Computed values

r2SCAN meta-GGA predicts that alpha-MoB2 in P6/mmm has a N(E) within ~0.4 eV of E_F of 0.468 states/eV per atom.
SCAN+rVV10 gives a neutral vacant rhodium site in YSc2RhAl3Si2 in Amm2 (calculated in a cell of 36 atoms) a N(E) within ~0.4 eV of E_F of 0.375 states/eV per atom.
DFT (PBEsol) gives a neutral bismuth-on-gold antisite in AuSnBi in F-43m (calculated in a cell of 24 atoms) a N(E) within ~0.4 eV of E_F of 0.365 states/eV per atom.
DFT (PBEsol) gives InSnBi in F-43m a N(E) within ~0.4 eV of E_F of 0.429 states/eV per atom.
WC gives a copper substitutional on manganese in Mn2Fe9Pt in P2/m (1/6 substitution) a N(E) within ~0.4 eV of E_F of 1.022 states/eV per atom, a spin polarization near E_F of 12.79 %, a net spin magnetization integrated over the cell of 70.39 μ_B and a largest on-site spin moment of 2.525 μ_B.
DFT (PBEsol) predicts that A15 Nb3Au has a N(E) within ~0.4 eV of E_F of 1.154 states/eV per atom.
DFT-LDA gives a bismuth substitutional on tin (site 1 of 4) in Au3CuSn4 in P-3m1 (1/24 substitution) a N(E) within ~0.4 eV of E_F of 0.364 states/eV per atom.
OFR2 predicts that Sc3Cu4Ge4 in Immm has a N(E) within ~0.4 eV of E_F of 0.256 states/eV per atom.